We ran r2SCAN on RhCuGa2 in Cmme and found that its atomic volume is 13.4 A^3/atom.
We ran r2SCAN+rVV10 on cubic GeLi2Mg in F-43m and found that its atomic volume is 16.3 A^3/atom.